First-principles data

At the r2SCAN on HSE06 geometries level, a vacancy of Ga next to interstitial F in wurtzite GaN (P63mc) (charge +1, spin 3/2, about C3v symmetry, nucleus: N with 4 Ga at 1.94 to 1.96 Å, 2.95 Å from the atom with the most spin, mean of 6 alike) (remark: a state with opposed spins is lower; the ground state is unsure) shows a C_Q(¹⁴N) of 0.08 MHz and a site spin magnetisation (Voronoi-cell integration) of 0.040 electrons.
At the DD-PBE0 on HSE06 geometries level, Al on Si's site next to interstitial H in beta-Si3N4 (P63/m) (charge -1, spin 1/2, about Cs symmetry, nucleus: N with 2 Si at 1.70 Å and 1 Al at 1.84 Å, 2.37 Å from the atom with the most spin) (remark: this charge is never the stable one; the sign means little, as η is near 1) shows a C_Q(¹⁴N) of -1.58 MHz.
According to DD-PBE0 on HSE06 geometries, the point defect Al_N in wurtzite aluminum nitride (charge 0, spin 1, about C3v symmetry, nucleus: N with 4 Al at 1.87 to 1.92 Å, 3.17 Å from the atom with the most spin, mean of 6 alike) (remark: the sign means little, as η is near 1) has a C_Q(¹⁴N) of 0.36 MHz.
According to r2SCAN on HSE06 geometries, the point defect Sn_Si in sinoite (disilicon dinitride oxide) (charge -1, spin 1/2, about C1 symmetry, nucleus: N with 2 Si at 1.68 to 1.69 Å and 1 Sn at 2.11 Å, 2.11 Å from the atom with the most spin) (remark: this charge is never the stable one) has a C_Q(¹⁴N) of -2.09 MHz and a site spin magnetisation (Voronoi-cell integration) of 0.012 electrons.